compound, theory, remark, result
tetragonal BiOCl(001)/orthorhombic Ag2SO4(011) heterointerface, r2SCAN+rVV10 with HSE06 band edges, -, VBO (BiOCl − Ag2SO4) -1.64 eV; CBO (BiOCl − Ag2SO4) -1.44 eV
"Ge/AlPSb (Sb content 31.25%) heterojunction, strained to Ge (110)", HSE06 + spin-orbit coupling, -, VBO (Ge − AlP0.6875Sb0.3125) 0.870 eV; theoretical bandgap of Ge 0.716 eV; theoretical bandgap of AlP0.6875Sb0.3125 1.40 eV
film of tetragonal Hf3Te2(001) on M-fergusonite PrNbO4(110), r2SCAN+rVV10, this method failed a lab check: work of separation, work of separation per unit area 0.396 J/m^2
"F-43m CdS(111)B on P63/mmc CaIn2P2(0001), fit 3", r2SCAN+rVV10 with HSE06 band edges, -, VBO (CdS − CaIn2P2) -1.01 eV; CBO (CdS − CaIn2P2) -0.0439 eV
"cubic PrN(100)/hexagonal AlN(10-10) heterointerface, lattice match 2", r2SCAN+rVV10 with HSE06 band edges, 4f levels left out, VBO (PrN − AlN) 1.89 eV; CBO (PrN − AlN) -3.34 eV
body-centered cubic Ta(110)/cubic RuGe(110) Schottky contact, r2SCAN+rVV10 with HSE06 band edges, this method failed a lab check: a barrier's change between two metals on one substrate, n-type Schottky barrier 0.330 eV; p-type Schottky barrier 0.219 eV
"AlPSb (Sb content 12.5%)/HgMgS (Hg content 12.5%) heterojunction, strained to Ge (110)", HSE06 + spin-orbit coupling, this method failed a lab check: barrier for electrons, CBO (Hg0.125Mg0.875S − AlP0.875Sb0.125) -0.0607 eV
B1 LaBi(100)/tetragonal MgF2(100) Schottky contact, r2SCAN+rVV10 with HSE06 band edges, this method failed a lab check: a barrier's change between two metals on one substrate, n-type Schottky barrier 2.15 eV; p-type Schottky barrier 7.48 eV